Computed values

| crystal | space group | method | result |
|---|---|---|---|
| CrClF2 | #136 | r2SCAN+U | density 3.66 g/cc; energy relative to competing phases 65 meV per atom |
| FeOsO4 | #12 | r2SCAN+U | density 8.07 g/cc; energy relative to competing phases 20 meV per atom; density of states at the Fermi level 0.03 per eV per atom |
| LiMnCl3 | P-1 | DFT (r2SCAN) | density 2.72 g/cc; energy relative to competing phases 23 meV per atom; energy of cohesion 3.52 eV atom⁻¹ |
| LiCaBi | #62 | r2SCAN+rVV10 | density 5.54 g/cc; energy relative to competing phases -85 meV per atom; energy of cohesion 3.10 eV atom⁻¹ |